Computed values

a regular Hf-O bond near the interface of HfSiO4 on Si(001) (1.4 Å into the amorphous HfSiO4 from interface 1, the upper (001) face of Si against HfSiO4, total charge 0, reaction: Hf-O + H2 → Hf-H + H-O) was studied in r2SCAN+rVV10 + transition-state theory with a kT/h prefactor (remark: one path at one site in one model; not checked against measurements), where its base-10 logarithm of the zero-point-corrected forward rate in s⁻¹ at 125 °C equals -20.8, its base-10 logarithm of the zero-point-corrected forward rate in s⁻¹ at 400 °C equals -6.8, its common logarithm of the zero-point-corrected back-reaction rate in s⁻¹ at 125 °C equals 10.0 and its common logarithm of the zero-point-corrected back-reaction rate in s⁻¹ at 400 °C equals 11.4.

an As vacancy near the interface of Al2O3 on In-terminated InAs(001) (8.2 Å into the InAs from interface 2, the lower cation-terminated (001) face of InAs against Al2O3, at a site bonded to 4 In) was studied in HSE06 (remark: one site in one model; one charge is only metastable; includes a wider rearrangement of the stack; a charge may be bound only by the small cell; this method missed its lab check), where its energy of the -2/-3 transition level relative to the valence-band edge of InAs equals 1.27 eV, its E_CBM(InAs) − ε(-2/-3) equals -1.02 eV, its thermodynamic transition level ε(-2/-3) relative to the valence band maximum of amorphous Al2O3 equals 3.06 eV and its (-2/-3) charge transition level below the CBM of amorphous Al2O3 equals 2.37 eV.

Within RPBE, diffusion of the pair of substitutional W and a vacancy on Ni sites along the (110) twin boundary in MnP-type NiSi (remark: not checked against measurements) is found to have a segregation energy relative to the same defect in bulk NiSi (negative = favourable) of -0.87 eV.

Within PBEsol, diffusion of the Si vacancy along the coincidence interface of Si-terminated NiSi2(111) with N-terminated TiN(111) (matched at 7:12 surface cells, rotated by 10.9°, TiN strained by -2.8% and -2.8%) (remark: the same calculation in r2SCAN missed its lab check; an idealized interface) is found to have a migration activation energy E_a,m parallel to [-101] of 1.10 eV, a migration activation energy E_a,m parallel to [1-21] of 1.10 eV, an excess migration barrier over bulk for the easiest direction of -0.14 eV and a migration barrier in the easiest direction minus the bulk's, plus the segregation energy of -0.21 eV.

Within r2SCAN, an O atom (bonded to 2 Ga and 1 Zn; 3.93 Å from the defect) at interstitial H (charge +1; as a hydroxyl; nearest metals Ga at 2.2 Å, Ga at 2.4 Å, Ga at 2.6 Å, Ga at 3.1 Å and Zn at 3.3 Å) in a-GaZnO (Ga:Zn = 2:1) (remark: such values missed their lab check; a learned potential made the glass) is found to have a ¹⁷O quadrupole coupling C_Q (eQV_zz/h) of 5.31 MHz and a quadrupolar asymmetry parameter η_Q of 0.71.

Within r2SCAN with semicore states, an O atom (bonded to 1 In, 1 Ga and 1 Zn at 1.85 to 2.11 Å) in amorphous In-Ga-Zn oxide (In:Ga:Zn = 1:2:1) (defect-free, quenched sample 6) (remark: such values missed their lab check; a learned potential made the glass) is found to have a ¹⁷O quadrupole coupling C_Q (eQV_zz/h) of 5.36 MHz.

P_Ge–Ga_Si in zincblende SiGe (an ordered alloy, charge 0, C3v symmetry, local vibrational mode: the 2nd highest of 4, mainly a stretch of Ga-P, in a phonon gap) was studied in RPBE at r2SCAN's lattice (remark: its lab check passed, but had no case like this), where its harmonic frequency calculated in the 64-atom host supercell with one k-point equals 294 cm^-1.

Within r2SCAN, an O atom (of a hydroxyl; neighbours Ga at 2.00 Å (which has 5 O), In at 2.38 Å (6 O); H at 0.966 Å; 0.97 Å from the defect) at interstitial H (charge -1; as a hydroxyl; nearest metals Ga at 2.4 Å, Ga at 2.7 Å, Ga at 2.7 Å, In at 2.7 Å and In at 2.8 Å) in a-InGaZnO (In:Ga:Zn = 1:3:2) (remark: such values missed their lab check; a learned potential made the glass; metals trap two of the electrons, and in HSE06 such forms are almost never as stable as charge +1) is found to have a ¹⁷O quadrupole coupling C_Q (eQV_zz/h) of -6.89 MHz and a quadrupolar asymmetry parameter η_Q of 0.27.

Atomic F_ads on the (111) face of cubic Rh in Fm-3m, #225 (unreconstructed stepped (332) surface, 12.3 Å wide terraces, close-packed B steps with triangular microfacets, F adsorbed in hcp hollows at the terrace center every 8.0 Å parallel to the step, each bound to 3 terrace Rh) was studied in PBEsol (remark: not checked against measurements; on a coarse k-mesh; may be a saddle), where its relative energy (lowest-energy mid-terrace site set to zero) equals 0.20 eV.

Within G0W0@ωB97X-D3(BJ)//ωB97X-D3(BJ), gaseous H3PO3 (name: phosphonic acid) (remark: not checked against measurements) is found to have a BE of occupied level 8 (levels counted from the highest, degeneracies grouped) of 22.2 eV, a BE of occupied level 9 (levels counted from the highest, degeneracies grouped) of 30.4 eV, a BE of occupied level 10 (levels counted from the highest, degeneracies grouped) of 33.0 eV and a BE of occupied level 11 (levels counted from the highest, degeneracies grouped) of 34.1 eV.

Within LAK on r2SCAN geometries, a Ga atom (neighbours O at 1.84, 1.85 and 1.87 Å; H at 1.58 Å; nearest metal Ga at 2.90 Å; 1.58 Å from the defect) at an O vacancy with one H 3.0 Å away (charge -1; as H on metal; the missing O was bonded to 3 Ga; the metals nearest to the vacant site are Ga at 1.4 Å, Ga at 1.7 Å, Ga at 2.2 Å, Ga at 3.5 Å and Ga at 3.5 Å) in a-InGaO (In:Ga = 1:5) (remark: such values missed their lab check; a learned potential made the glass; metals trap two of the electrons, and in HSE06 such forms are almost never as stable as charge +1; includes a lasting rearrangement of the glass) is found to have a gallium-71 quadrupolar coupling C_Q of 7.8 MHz and a quadrupolar asymmetry parameter η_Q of 0.80.

an antipolar Pbca ZrO2 (100) slab in vacuum (6 cation layers) (1 O removed from each face of the 27 Å² slab cell with 2 Cl added for each one, indexed using cell edges of 10.1, 5.3 and 5.1 Å) was studied in one-shot HSE06 on r2SCAN+rVV10 orbitals and geometries (remark: not checked against measurements; the bare film is only metastable), where its E(products) − E(reactants) per O replaced by 2 Cl when the clean slab reacts with HCl and liberates H2O equals -1.347 eV and its Δ(E_vac − E_VBM) relative to the bare film (bulk VBM, mean of the two faces) equals 1.26 eV.

CH3CH2I adsorbed on Ir(111) precovered with 2.5 Me-amd per nm² (1.61 nm² cell, Me-amd: N,N'-dimethylacetamidinate) was studied in rev-vdW-DF2, where its shortest I-Ir distance (adsorbate I, surface Ir) equals 2.74 Å, its r(C–H) within the adsorbate equals 1.10 Å, its intramolecular C–C bond length of the adsorbed species equals 1.51 Å and its r(C–I) within the adsorbate equals 2.30 Å.

A surface Hf atom (bonded to 5 O and N, and to N of the adsorbate; 1.1 Å below the adsorbate-free surface's top heavy atom) beside intact adsorbed Hf(NMe2)4 on aminated (001)-oriented monoclinic HfO2 with surface densities of 3.8 nm⁻² for bridging NH2 and 3.8 nm⁻² for bridging OH (surface coverage 0.95 nm⁻²) was studied in PBEsol ΔSCF on r2SCAN+rVV10 geometries (remark: its lab check passed, but had no case like this; the surface is metastable, as it has a lower form; at best metastable, as a reacted form is lower; less sure, as electrons probably drifted into a level that the hole pulls down; less sure for a transition metal in a compound), where its Hf 4f7/2 BE shift from the substrate signal equals -0.11 eV.

Ir on B's site in BN in F-43m was studied in DD-RSH-CAM, where its zero-phonon line (ZPL) for electron capture at q = +1 equals 3.35 eV, its relaxation energy E_rel (electron capture, initial charge +1) equals 0.47 eV, its mean energy of the phonons coupled to electron capture by a center of charge +1 equals 139 meV, its configuration-coordinate crossing-point barrier for electron capture by the +1 charge state equals 4.40 eV, its luminescence band maximum for radiative capture of an electron by the defect with charge +1 equals 2.88 eV and its free-to-bound emission linewidth at 300 K (electron capture in charge state +1) equals 0.61 eV.

Within r2SCAN+rVV10//rev-vdW-DF2, the elementary step SiCl2I2* + * → SiCl2I* + I* on Mo5Si3(110) with Si termination (remark: not checked against measurements) is found to have a Δ_rE for separately adsorbed species of -1.77 eV.